Simulation summary

- amorphous 1:3:2 indium-gallium-zinc oxide, O atom (bonded to 1 In and 2 Ga; 2.84 Å from the defect) at an O vacancy holding one H (charge +1; as H on metal; the missing O was bonded to 2 Ga and 2 Zn; nearest metals Zn at 1.7 Å, Ga at 1.9 Å, Ga at 2.3 Å, Zn at 2.4 Å and Ga at 3.4 Å): r²SCAN (remark: not checked against measurements; a learned potential made the glass; without the cell's charged background, about 0.2 eV higher per unit of positive charge; with the core hole its sign may differ) initial-state O 1s binding-energy shift (relative to its element's mean in the defect-free film) 0.24 eV, initial-state O 1s binding-energy shift (relative to the same atom without the defect) 0.11 eV
- the reaction CH3OH* → CH3* + OH* on Mo(321) precovered with 10.8 F per nm², 1.11 nm² cell: rev-vdW-DF2 (remark: a structure isn't fully relaxed) C-O distance in the transition state (breaking bond) 2.51 Å, magnitude of the transition state's imaginary frequency (rigid slab) 327 cm-1, net Bader charge on the adsorbate in the transition state -0.46 e, zero-point correction to the forward barrier -0.24 eV
- monoclinic HfO$_2$, substitutional Sc impurity at the Hf site, charge +1, spin 1, about C1 symmetry, nucleus: O with 3 Hf at 2.05 to 2.20 Å, 4.03 Å from the atom with the most spin: r²SCAN on HSE06 geometries (remark: a lower, rearranged state exists; in a test radical the isotropic part was over 25% off the all-electron value) isotropic ¹⁷O hyperfine coupling a -11.6 MHz, axial ¹⁷O hyperfine coupling b (A∥ = a + 2b) -9.88 MHz
- wurtzite AlN [P63mc], C on N's site next to Sc on Al's site, charge +3, atom: C with 1 N at 1.39 Å, 2 Al at 1.99 to 2.00 Å and 1 Sc at 2.38 Å, part of the defect: r²SCAN Bader charge of C (ground state) -0.65 e
- Ni(acac) adsorbed on Al-terminated Ni2Al3(10-11), acac: acetylacetonate: RPBE//rev-vdW-DF2 (remark: the same calculation in rev-vdW-DF2 missed its lab check) formation energy (against Ni(s), CH4(g), H2O(g) and H2(g)) 4.08 eV
- ruthenium (0001) bearing a complete H adlayer in the fcc positions, surface Ru atom (bonded to 2 H and 9 Ru, and to C of the adsorbate; 0.1 Å above the adsorbate-free surface's top heavy atom) beside intact adsorbed C2H2, 0.99 nm⁻² coverage: PBEsol ΔSCF on r²SCAN+rVV10 geometries (remark: at best metastable, as a reacted form is lower; a bond of the surface opens) core-level Ru 3d5/2 binding energy (from the Fermi level, calibrated to one measured line) 279.96 eV, core-level Ru 3d5/2 binding-energy shift (relative to the substrate's own line) -0.03 eV
- Ga-Zn-O in the amorphous phase (Ga:Zn at. ratio 2:1), 24 Zn atoms, defect-free, melt-quenched sample 7: r²SCAN with semicore states (remark: such values missed their lab check; a learned potential made the glass) mean size of the quadrupole coupling C_Q of ⁶⁷Zn (over all) 26.5 MHz, mean size of the quadrupole coupling C_Q of ⁶⁷Zn (over the 21 bonded to 4 O) 27.4 MHz, mean size of the quadrupole coupling C_Q of ⁶⁷Zn (over the 3 bonded to 5 O) 20.3 MHz
- amorphous In-Zn oxide (In:Zn = 2:1), In atom (with a share of the trapped electrons; neighbours O at 2.14, 2.16 and 2.16 Å; H at 2.01 Å; nearest metal Zn at 2.76 Å; 1.71 Å from the defect) at an O vacancy holding one H (charge -1; as H on metal; the missing O was bonded to 4 In; nearest metals In at 1.7 Å, In at 2.4 Å, In at 2.5 Å, In at 2.5 Å and Zn at 2.8 Å): r²SCAN (remark: a learned potential made the glass; it may ionize in a larger cell; metals trap two of the electrons, and in HSE06 such forms are almost never as stable as charge +1; includes a lasting rearrangement of the glass) gain of s electrons in the atom's sphere (relative to the same atom without the defect) 0.09
- zinc-blende CdTe [F$\bar{4}$3m, no. 216], substitutional In impurity at the Cd site, Δμ$_i$ = 0 for all elements, relative to the elemental phases: HSE (remark: not checked against measurements) formation energy with Fermi level in mid gap 0.19 eV, most stable charge with Fermi level in mid gap 1 e, formation energy with Fermi level at valence band top (charge +1) -0.59 eV
- amorphous 1:4:1 indium-gallium-zinc oxide, O atom (neighbours Ga at 1.80 Å (which has 3 O), Ga at 1.95 Å (5 O), Zn at 1.95 Å (4 O); 2.7 Å from the defect) at an O vacancy (charge +2; the missing O was bonded to 1 In, 1 Ga and 1 Zn; nearest metals Ga at 2.4 Å, Zn at 2.6 Å, In at 2.6 Å, Ga at 2.8 Å and Ga at 2.9 Å), broadening width 1 eV, energies corrected to reproduce the experimental peak in ZnO: LAK with a full core hole on r²SCAN geometries (remark: such values missed their lab check; a learned potential made the glass) peak energy of the O K-edge absorption (5th of 5 peaks) 547.2 eV
- ZrCl4 adsorbed on bare α-Al2O3(1-102), coverage 0.82 per nm², intact: r²SCAN+rVV10 net Bader charge on the adsorbate -0.30 e, vacuum level shift on adsorption 0.96 eV
- hexagonal La2O3 [P-3m1], Hf on La's site next to interstitial O, charge +2, spin 1/2, about C1 symmetry, nucleus: La with 8 O at 2.34 to 3.03 Å, 2.77 Å from the atom with the most spin: DD-PBE0 on HSE06 geometries (remark: the isotropic part lacks core polarization) isotropic ¹³⁹La hyperfine coupling a -15.5 MHz, axial ¹³⁹La hyperfine coupling b (A∥ = a + 2b) -1.08 MHz